thermal ALD of TiN on N/Ti-terminated TiN(100) from Ti(C6H6)2, then H2, then NH3, doses: 10 Pa for 2 s then 100 Pa for 10 s then 100 Pa for 10 s, with 5 s purges
functional: a mean-field microkinetic model on rev-vdW-DF2 (worse than guessing on published processes)
remark: this model missed its lab check; the model lacks some of a nitride's states, so a lack of growth may be false; growth from the precursor alone may be false; the model has no sink for the precursor's carbon, so any that stays limits growth; no growth of TiN; that may be false, as this functional puts deposition too far uphill
net N GPC at 400 °C: 0.15 atoms/nm²
net Ti GPC at 400 °C: 0.15 atoms/nm²